DFT results

BaClO₅I [#8], NSP calculation
functional: r²SCAN
formation energy per atom: -1.0 eV atom⁻¹

InO₂H [#31]
functional: optB86b-vdW
density: 6.04 g/cc
energy relative to the most stable decomposition products: -10 meV/atom
lab value: density 6.25 g/cm³ (X-ray density)

N₁₀H₄B₁₂F₁₀ [#1]
functional: r²SCAN
formation energy per atom: -1.9 eV atom⁻¹

Ra2SrCa [F-43m]
functional: PBEsol
logarithmic average phonon frequency ω_log: 4.0 meV
electron–phonon coupling constant times mean square phonon energy: 13 meV²